DFT results

Formula; Symmetry; System; Method; Remark; Result
trigonal TiTaNbN3; #156; at a pressure of 3 GPa; r2SCAN meta-GGA; -; density of states within about 0.2 eV of the Fermi energy 0.424 states/eV per atom
trigonal PbMgS2; #156; -; DFT (PBEsol); -; average volume per atom 28 Å³/atom
monoclinic BaCF; #12; -; r2SCAN+D3(BJ); doubtful: it includes the strain energy of another functional's geometry; heat of formation -2.1 eV/atom
Ti3Nb3Pb2; R32; -; PET-OMat-S (machine-learned potential); without LO-TO splitting; ω_max(Γ) 256 cm⁻¹